Simulation summary

Task: estimate the r2SCAN+rVV10 result for AgZn$_2$AlSe$_4$ (I$\bar{4}$2m, tetragonal).
Answer: calculated VBM–CBM gap 1.66 eV